r2SCAN+rVV10 predicts that BeHg$_{3}$S$_{4}$ (space group #1) has a volume of 21.2 Å³ per atom.
r²SCAN predicts that LaNbO (space group #11) has a formation energy of -1.95 eV per atom.
r²SCAN predicts that NbTi$_{2}$Zr (space group #25) has a formation energy of 0.11 eV per atom.
r2SCAN+U+rVV10 gives thorium tetrachloride (space group #14) (spin-unpolarized) a density of 4.41 g/cm³. As measured, ThCl4 (orthorhombic) has a density of 4.59 g/cm³.
r2SCAN+U predicts that Cu$_{3}$NiO$_{5}$ (space group #2) has a formation energy of -0.82 eV per atom.
r2SCAN+rVV10 gives the (001) BrMnN surface (space group #59) a surface energy of 0.15 J/m².
r2SCAN+rVV10 predicts that the (310) arsenic pentachloride surface (space group #129) (remark: perhaps lowered by a distortion) has a surface energy of 0.13 J/m².
r²SCAN gives As$_{8}$Mn$_{7}$Ni$_{8}$Ta (space group #216) a bulk modulus of 134 GPa.
r2SCAN+rVV10 predicts that PSe$_{3}$Y (space group #14) has a volume of 24.7 Å³ per atom.
r2SCAN+U+rVV10 gives Ni3SnO5 (space group Pc) a magnetic moment of 0.22 μB per atom.
r²SCAN predicts that Ag$_{4}$Au$_{3}$Ca$_{3}$ (space group #62) has a volume of 21.9 Å³ per atom.
r²SCAN predicts that La2PtGe2 (space group I41md) (no spin) has a formation energy of -1.05 eV per atom.